(2×1) Si(100) with one hydrogen atom chemisorbed on each atom of the surface dimers, etch step (*Si)2(*SiH)Si(CH3) + HF(g) → (*Si)2SiF(CH3) + *SiH2 (HF breaking the Si-Si dimer bond), simulation box with 1.18 nm² in-plane area
functional: r2SCAN+rVV10
remark: its k-points omit Γ, so the gap may be too wide
highest occupied level of the slab relative to the vacuum level before reaction: -5.09 eV
E_LUMO − E_vac of the slab before reaction: -3.41 eV

β-Si3N4(0001) with 6.0 NH2 and 6.0 NH per nm², etch step (*N)2(*NH)Sn(NH2) + HCl(g) → (*N)2(*NH)SnCl + NH3(g) (HCl replacing NH2; Sn in place of the reacting Si atom), 1.50 nm² cell
functional: r2SCAN+rVV10
highest occupied level of the slab relative to the vacuum level before reaction: -4.24 eV
E_LUMO − E_vac of the slab before reaction: -0.70 eV
slab HOMO energy vs. vacuum after reaction, with any gas-phase product removed: -4.58 eV
slab LUMO energy vs. vacuum after reaction, with any gas-phase product removed: -1.33 eV

(101) surface of α-cristobalite SiO2 with a single-silanol density of 4.9 nm⁻², etch step (*CH2)(*O)2SiF + HF(g) + HF(g) → (*CH2)(*O)SiF2 + *OH + HF(g) (HF breaking the Si-O back bond, with a second HF as the proton's relay; CH2 in place of one of the site's O neighbours), simulation box with 1.63 nm² in-plane area
functional: r2SCAN+rVV10
highest occupied level of the slab relative to the vacuum level before reaction: -8.19 eV
E_LUMO − E_vac of the slab before reaction: -1.49 eV
Δμz per cell (TS − initial surface, z pointing out of the surface): -0.03 e Å

Si0.5Ge0.5(100)-(2×1) with one H per dimer atom, after taking up 2.4 HCl per nm², periodic surface cell, 1.23 nm² in area
functional: HSE06//r2SCAN+rVV10
remark: a rebuilt layer, which a real surface needn't reach; one random arrangement of the alloy; r2SCAN+rVV10 missed its lab check on level shifts
valence band maximum of the slab relative to vacuum: -5.63 eV
absolute conduction band edge energy of the slab (vacuum scale): -3.63 eV

hydroxylated monoclinic HfO2(001), with 7.6 bridging OH per nm², after adsorbing 0.9 HCl per nm², 1.05 nm² cell
functional: HSE06//r2SCAN+rVV10
valence band maximum of the slab relative to vacuum: -7.78 eV
absolute conduction band edge energy of the slab (vacuum scale): -1.95 eV